Calculated properties

* dissociation of an adsorbed C6 chain into CCCC* and C2* on the Ru(0001) surface, chain-C6: a chain of bare carbon atoms: harmonic transition-state theory on optB88-vdW//rev-vdW-DF2 (remark: the same calculation in rev-vdW-DF2 missed its lab check on barriers) log10(k_f/s⁻¹) at 200 °C -1.7, log10(k_f/s⁻¹) at 300 °C 0.8, log10(k_f/s⁻¹) at 400 °C 2.5, log10 k_b (s⁻¹ per site, unit coverages) at 300 °C 1.4
* dissociation of adsorbed CH₃C(CH₃)N into adsorbed CH₃C(CH₂)N and H on Mo(110): harmonic transition-state theory on RPBE//rev-vdW-DF2 log10(k_f/s⁻¹) at 200 °C 6.7, log10(k_f/s⁻¹) at 300 °C 7.8, log10(k_f/s⁻¹) at 400 °C 8.5, log10 k_b (s⁻¹ per site, unit coverages) at 300 °C 3.1
* dissociation of adsorbed CHCHCC(C)O into adsorbed CCHCC(C)O and H on Ir(211): harmonic transition-state theory on r2SCAN+rVV10//rev-vdW-DF2 (remark: the same calculation in rev-vdW-DF2 missed its lab check on barriers) log10(k_f/s⁻¹) at 200 °C 5.8, log10(k_f/s⁻¹) at 300 °C 7.1, log10(k_f/s⁻¹) at 400 °C 8.0, log10 k_b (s⁻¹ per site, unit coverages) at 300 °C 4.9
* the reaction CH3NC(CH3)NCH2* → CH3NC(CH3)NCH* + H* on Rh(111): harmonic transition-state theory on RPBE//rev-vdW-DF2 log10(k_f/s⁻¹) at 200 °C 6.8, log10(k_f/s⁻¹) at 300 °C 7.9, log10(k_f/s⁻¹) at 400 °C 8.7, log10 k_b (s⁻¹ per site, unit coverages) at 300 °C 7.2, log10 γ at 300 °C, γ = reaction probability per gas-surface collision -0.1